Simulation summary

Within transition-state theory on rev-vdW-DF2//r²SCAN+rVV10 (no better than guessing on published processes), the initial uptake of TaCl5 after the inhibitor (dimethylamino)trimethylsilane (100 Pa; a layer with a one-molecule gap in each cell wherever it stays, which leaves SiOCH with none) on bare Cu(111) versus methylated amorphous SiO2 (a model of SiOCH), with 2.8 Si-CH3 and 1.4 OH per nm² (precursor at 10 Pa) (remark: this method missed its lab check on sticking probabilities; first steps on ideal surfaces, not a film's selectivity; one patch of a glass that a learned potential made; the limits are for a further step that takes 1 s or no time; the slab may have a lower form; this approach missed its lab check on selectivity) is found to have a lower limit of log10 of the uptake rate on Cu(111) over that on SiOCH (250 °C) of -2.8, a lower limit of log10 of the uptake rate on Cu(111) over that on SiOCH (400 °C) of -4.8, a lower limit of log10 of the uptake rate on Cu(111) over that on SiOCH (550 °C) of -6.1, a upper limit of log10 of the uptake rate on Cu(111) over that on SiOCH (250 °C) of 2.3, a upper limit of log10 of the uptake rate on Cu(111) over that on SiOCH (400 °C) of 2.7 and a upper limit of log10 of the uptake rate on Cu(111) over that on SiOCH (550 °C) of 2.8.